Computed values

compound & space group & functional & lattice thermal conductivity along the a axis at room temperature from the Boltzmann transport equation with HSE06 [W/m-K] & lattice thermal conductivity along the b axis at room temperature from the Boltzmann transport equation with HSE06 [W/m-K] & lattice thermal conductivity along the c axis at room temperature (BTE, HSE06) [W/m-K] & κ-weighted median phonon MFP (HSE06, BTE, 300 K) [nm] & mean lattice contribution to the thermal conductivity at room temperature with all elements monoisotopic (Boltzmann equation, HSE06) [W/m-K] & Γ$_{4ph}$/Γ$_{total}$ of heat-carrying modes (300 K, BTE, HSE06) [%] \\
\hline
CuRhO$_2$ & No. 194 & HSE06 & 110.15 & 110.15 & 90.00 & 162.3 & 108.81 & 7.1 \\
CaSiTeO$_6$ & No. 14 & HSE06 & 2.36 & 2.72 & 3.08 & 16.3 & 2.73 & 11.9 \\